First-principles data

According to DFT (PBEsol), Ge₄NSc₈ (No. 166) (pressurized to 5 GPa) has an a of 6.436 angstrom, a c-axis lattice parameter of 19.77 angstrom, a volumetric mass density of 4.665 g/cm^3 and a ⟨dNN⟩ of 2.440 angstrom.

According to HSE06 hybrid DFT, LaN₄Rb₂Re (No. 82) (pressurized to 1 GPa) has an a of 6.286 angstrom, a c-axis lattice parameter of 8.608 angstrom, a volumetric mass density of 5.391 g/cm^3, a ⟨dNN⟩ of 2.182 angstrom and a ΔV/V of -2.653 %.

At the r2SCAN meta-GGA level, N₂NbTi (No. 123) ((001) plane strained biaxially by +0.8%) shows an a of 3.096 angstrom, a c-axis lattice parameter of 4.303 angstrom, a volumetric mass density of 6.797 g/cm^3, a ⟨dNN⟩ of 2.152 angstrom, a shortest center-to-vertex distance in the Ti coordination polyhedron of 2.152 angstrom and a distance from titanium to the furthest atom in its first coordination sphere of 2.189 angstrom.

According to r2SCAN meta-GGA, HfTiAg (I4mm) has an a of 3.099 angstrom, a c-axis lattice parameter of 11.70 angstrom, a volumetric mass density of 9.883 g/cm^3, a ⟨dNN⟩ of 2.877 angstrom and a shortest Ag–X distance (X any atom) of 2.855 angstrom.